{"compound": "YHf2Zr", "space_group": "P-6m2", "system": "at 0.5 GPa", "method": "DFT (PBE)", "computed band gap [eV]": 0.0}
{"compound": "InNO4", "space_group": "P3121", "method": "r2SCAN meta-GGA", "computed band gap [eV]": 2.4}